Computed values

a-InGaZnO4 (cooling rate 3 K/ps), random O atom, free of defects by r²SCAN with a full core hole (remark: such values missed their lab check; a learned potential made the glass) -> highest of 64 site-resolved oxygen K-edge absorption centroids (taken from 528 to 548 eV, spectra broadened by 1 eV and calibrated to the experimental ZnO peak) 539.15 eV, 1σ spread of the O K-edge absorption centroid over 64 sites 0.27 eV, site-averaged O K-edge NEXAFS centroid for the 8 atoms with a first coordination shell of 2 Ga and 1 Zn (528–548 eV window, 1 eV broadening, calibrated to the experimental peak position of ZnO) 538.78 eV, site-averaged O K-edge NEXAFS centroid for the 3 atoms with a first coordination shell of 1 Ga and 3 Zn (528–548 eV window, 1 eV broadening, calibrated to the experimental peak position of ZnO) 538.44 eV, site-averaged O K-edge NEXAFS centroid for the 5 atoms with a first coordination shell of 2 In and 1 Ga (528–548 eV window, 1 eV broadening, calibrated to the experimental peak position of ZnO) 538.46 eV
2H-MoTe2 (P63/mmc) doped on the Te site to N/(N + Te) = 6.25% (1.6×10²¹ cm⁻³), undoped r2SCAN+rVV10 cell shape and volume, layered bulk with periodically placed neutral dopants by r²SCAN+rVV10 (remark: not checked against measurements) -> average linear lattice strain if the cell were allowed to relax -0.651 %, fractional change in the c lattice constant if the supercell were relaxed 0.227 %, lattice strain ε⊥c for an unconstrained cell -1.089 %, doping-induced linear strain coefficient β (ε = βN) -4.01 Å3, calculated band gap change due to dopant-induced lattice strain alone 0.040 eV
a shorted capacitor of tetragonal (P4mm) PbZr0.5Ti0.5O3 (001) between Cr(001) electrodes, 16 cation planes thick, ending in (Zr,Ti)O2 below and PbO above, ordered alloy, bcc Cr strained to fit the film, abrupt single-domain model, polarized away from the top interface by r²SCAN+rVV10 (remark: not checked against measurements; carriers spilled into the film in r2SCAN+rVV10, so barriers and fields reflect a pinned band edge, not the interface) -> out-of-plane polarization ratio P_mid-film/P_bulk 99 %
bare RuAl(110) surface, ordered monolayer of the carboxylic acid C12H22O2 (R-COOH → RCOO* + ½ H2, R = undec-10-enyl), surface density 3.19 molecules per nm², 2 in each cell by r²SCAN+rVV10 on rev-vdW-DF2 geometries (remark: this kind of calculation missed its lab check; r2SCAN+rVV10's magnetism here may be an artefact; such changes were mostly too negative) -> work-function modification Δϕ due to the coating -0.81 eV
amorphous SiO2 with 4.1 OH per nm², reaction O-H* + SiH3Cl → O-SiH3* + HCl (first ligand exchange), 1.45 nm² cell by HSE06-D3(BJ)//r²SCAN+rVV10 with a ωB97M-V cluster correction (remark: not checked against measurements; one patch of a glass that a learned potential made) -> adsorption energy E_ads of the reactant (negative = exothermic) -0.63 eV, final-state energy with the by-product desorbed, referenced to the isolated reactants -0.18 eV, energy of the adsorbed products relative to the separated reactants, prior to desorption -0.60 eV, energy required to desorb the gaseous product 0.42 eV
rhombohedral perovskite LAO, N_O, spin magnetic moments of 0 and 1 μB in charge states +3 and +2, respectively, metastable in charge state +2 by HISS (remark: it has rearranged away from the named sites; one charge is never the lowest (negative U); this method missed its lab check) -> transition level ε(3+/2+) measured from the VBM 5.08 eV, transition level ε(3+/2+) measured down from the CBM 1.08 eV
ordered Hf0.5Zr0.5O2 (No. 7), nearest-neighbor H_i–F_O pair, on the O sublattice with 1 Hf and 2 Zr neighbours, average bond length 2.11 Å, total magnetization 1 μB for q = +1 and 0 μB for q = 0, in a metastable structure at q = 0 by HISS (remark: one charge is never the lowest (negative U); such values missed their lab check) -> E_opt (vertical), electron photoionization to the conduction band from charge 0 1.96 eV
monoclinic hafnia, nearest-neighbor Si_Hf–Sc_Hf pair, charge -2, spin 1/2, about C1 symmetry, nucleus: Hf with 7 O at 2.03 to 2.25 Å, 3.44 Å from the atom with the most spin by DD-PBE0 on HSE06 geometries -> Voronoi spin population of the atom 0.010 electrons
gaseous SiMe(OH), name: hydroxo(methyl)silicon by binary-encounter-Bethe (BEB) theory on G0W0 levels//ωB97X-D3(BJ) (remark: not checked against measurements) -> electron energy at the peak of the ionisation cross section 70 eV
wurtzite aluminum nitride (No. 186), nearest-neighbor C_N–Be_Al pair, charge +1, spin 1/2, about Cs symmetry, nucleus: Al with 4 N at 1.87 to 2.02 Å, 3.0 Å from the atom with the most spin, mean of 2 alike by PBEsol on HSE06 geometries (remark: this charge is never the stable one; the isotropic part lacks core polarization) -> ²⁷Al Fermi contact coupling A_iso 33.3 MHz, ²⁷Al anisotropic hyperfine constant b (A∥ = a + 2b) 4.14 MHz
amorphous Ga-Zn-O with Ga:Zn = 1:1, Zn atom (bonded to 5 O; 2.46 Å from the defect) at interstitial H (charge -1; as a hydroxyl; nearest metals Zn at 2.2 Å, Ga at 2.5 Å, Zn at 2.5 Å, Zn at 2.7 Å and Ga at 3.0 Å) by r2SCAN (remark: not checked against measurements; a learned potential made the glass; metals trap two of the electrons; without the cell's charged background, about 0.2 eV higher per unit of positive charge; with the core hole its sign may differ) -> initial-state chemical shift of the Zn 1s binding energy from its mean in the defect-free film -0.07 eV, change in the atom's initial-state Zn 1s binding energy on introducing the defect 0.06 eV
tetragonal Al3 Ru2 (No. 139), rhodium diffusion via vacancies, Ru-site substitutional–vacancy pair, vacancy also on the Ru site by RPBE on r²SCAN geometries (remark: not checked against measurements) -> solute–vacancy binding enthalpy at 0 K (positive when the pair is bound) 0.07 eV
initially bare β-Si3N4(10-10), after replacing 1.5 N per nm² by 3 Br each, 1.32 nm² cell by r²SCAN+rVV10 (remark: a rebuilt layer, which a real surface needn't reach) -> vacuum level shift relative to the unmodified surface, referenced to the electrostatic potential deep in the slab -0.09 eV
the gas-phase ion-pair formation e⁻ + TiCl(NMe2) → TiCl⁻ + NMe2⁺ (rearranged) + e⁻ by r²SCAN-D4//ωB97X-D3(BJ) (remark: not checked against measurements) -> thermochemical reaction threshold ΔE(0 K) 8.61 eV
Si(001)-(2×1):H surface, apart from the reacting sites, reaction PHC(CH3)3* → PH2* + CH2C(CH3)2(g) (β-hydride elimination; the group's β H atom goes to the P atom that bore the alkyl) at the two atoms of one dimer (Si-PHC(CH3)3 and Si-H), surface supercell of 2.36 nm² by HSE06-D3(BJ)//r²SCAN+rVV10 (remark: not checked against measurements) -> overall reaction energy, products separated 1.26 eV, ΔE(ads. products), pre-desorption reaction energy 0.91 eV, ΔE_des of the gaseous product 0.35 eV
amorphous multicomponent oxide with In, Ga and Zn cations in a mole ratio of 10:1:1, O atom (bonded to 2 In and 1 Ga; 3.21 Å from the defect) at an O vacancy (charge 0; the missing O was bonded to 3 In and 1 Ga; nearest metals Ga at 1.7 Å, In at 1.9 Å, In at 2.4 Å, In at 2.9 Å and In at 3.5 Å) by r2SCAN (remark: not checked against measurements; a learned potential made the glass; with the core hole its sign may differ) -> initial-state chemical shift of the O 1s binding energy from its mean in the defect-free film 0.08 eV, change in the atom's initial-state O 1s binding energy on introducing the defect -0.20 eV
ZnTe (F-43m) with Sb on 6.25% of the Te sites (1.1×10²¹ cm⁻³), periodic array of neutral dopants, at the undoped r2SCAN+rVV10 lattice, no spin-orbit coupling by LAK on r²SCAN geometries (remark: not checked against measurements) -> Ec(L) − E_CBM in the undoped host 0.256 eV, change from undoped to doped in the band-edge-referenced energy of the L conduction valley -0.025 eV
isolated Ni(ads) at step B (triangular microfacet) of Ru(0001) by transition-state theory on PBEsol (remark: the same calculation in r2SCAN+rVV10 missed its lab check on barriers; the prefactor is assumed, and may be tenfold off) -> Γex per path for step descent at 25 °C 3.4e-05 s⁻¹, Γex per path for step descent at 100 °C 0.088 s⁻¹, Γex per path for step descent at 250 °C 690 s⁻¹, Γex per path for step descent at 400 °C 99000 s⁻¹
conversion of surface-bound Si2H6 to surface-bound SiH3SiH2 and one H adatom on Ir(211) with acac preadsorbed at an areal density of 1.6 nm⁻², 1.82 nm² cell, acac: acetylacetonate by harmonic transition-state theory on rev-vdW-DF2 (remark: this method missed its lab check on clean surfaces' barriers; the layer has a lower arrangement that the search missed; the search may have missed a lower arrangement of the layer; the saddle is mainly another motion than the bond's breaking; may be too fast, as any rise to the separated fragments isn't counted; a reactant or product has no intact minimum) -> log10 of the reactive uptake coefficient at 300 °C, excluding site blocking by the layer -0.2
breaking of the Si–H bond in SiH3-H by aqueous NH2O⁻, 1 M etchant, 3 more waters treated explicitly, associative channel by DLPNO-CCSD(T)/CBS//B3LYP-D4 plus ωB97M-V/SMD solvation (remark: this method missed its lab check) -> Gibbs free energy barrier at 25 °C (largest rise from the reactants or any preceding minimum) 76.7 kJ/mol, lg(k/s⁻¹) per bond from Eyring theory at 25 °C and c(etchant) = 1 mol/L -0.6
Ru grain-boundary diffusion in fcc Rh along the Σ5 (310)[001] symmetric tilt boundary by r2SCAN (remark: this method missed its lab check; may depend on the cell's width; not relaxed in its magnetic state) -> activation energy in the easiest direction minus the bulk value -2.42 eV, difference between grain-boundary and bulk activation energies plus segregation energy (lowest-barrier direction) -2.51 eV
W at the Ir(111)/3C-SiC(111) coincidence interface with Si-terminated SiC, one solute per 0.77 nm² of interface, lattice-matched at 4:3 surface cells with a 30° twist, mismatch strain of 1.9% and 1.9% taken up by SiC by r2SCAN (remark: not checked against measurements; an idealized interface, with no sites tried inside the SiC; the conductor would break within itself first) -> free-surface segregation energy of a solute from a substitutional site in bulk Ir to the Ir fracture surface (negative if bound) -0.37 eV
m-ZrO2(-111) (bare, then O exchanged for 2 F, 3.0/nm²), recoil ejection of Zr from the surface, kick along the outward normal to the Zr atom, which has 4 Zr-O and 3 Zr-F bonds to the surface and lies 1.76 Å below the highest atom, 1.33 nm² cell at 0 K, one trajectory after a recoil of 20.15 eV, the departing fragment being the kicked atoms with any ligands that hung on them, less any that have broken away by r²SCAN molecular dynamics -> restoring force on the departing fragment at 118.5 fs 1.53 eV/Å, restoring force on the departing fragment at 158.9 fs 0.42 eV/Å, restoring force on the departing fragment at 193.16 fs 0.95 eV/Å
a shorted capacitor of polar (Pca21) HfO2 (111) between Ru(0001) electrodes, 6 cation planes thick, hcp Ru strained to fit the film, abrupt single-domain model, polarization counted from cubic fluorite, polarized from bottom to top, with one O vacancy just above cation plane 5 from the bottom (by its place in the cubic fluorite), on a site that is fourfold in the bulk, one per 45 Å², neutral cell by r²SCAN+rVV10 (remark: not checked against measurements) -> distance from the removed atom's site to the nearest oxygen after ionic relaxation 2.20 Å, distance from the removed atom's site to the nearest hafnium after ionic relaxation 2.28 Å